DFT results

(2×1)-reconstructed Si0.5Ge0.5(100) surface with each dimer atom terminated by one hydrogen atom, etch step (*Ge)(*GeH)(*Si)SiH + F2(g) → (*Ge)(*GeH)SiHF + *SiF (F2 breaking the Si-Si back bond), central Si, starting bonds to H/Si/Ge/Ge = 1.49/2.36/2.40/2.45 Å, dissociation of the 2.36 Å bond, 1.22 nm² per cell by r²SCAN+rVV10 (remark: one random arrangement of the alloy) -> new silicon–fluorine bond length in the product, shorter of two 1.60 Å, length of the new Si-F bond in the product, longer of two 1.63 Å
H-terminated 4H-SiC(0001) (one H per surface Si atom), etch step (*C)3Si• + XeF2(g) → (*C)3SiF + XeF(g) (the dangling bond taking F from XeF2), in-plane cell area of 0.98 nm² by r²SCAN+rVV10 (remark: on the hexagonally stacked one of this polytype's two terraces) -> length of the new silicon–fluorine bond in the reaction product 1.61 Å
amorphous Si2N2O surface bearing 1.7 NH2 groups, 3.4 OH groups and 3.4 NH groups per square nanometer, etch step (*N)(*O)2Si(NH2) + HF(g) + H2O(g) → (*N)(*O)SiF(NH2) + *OH + H2O(g) (HF breaking the Si-O back bond, with H2O as the proton's relay), Si site, starting coordination 2 O (1.63, 1.64 Å) + 2 N (1.71, 1.72 Å), rupture of the 1.63 Å bond, lateral cell area 1.18 nm² by r²SCAN+rVV10 (remark: its edge-sharing tetrahedra may be unusually reactive; one patch of a glass that a learned potential made; one site of one small amorphous model; the surface is metastable, as it has a lower form) -> length of the new silicon–fluorine bond in the reaction product 1.60 Å, length of the new oxygen–hydrogen bond in the reaction product 0.97 Å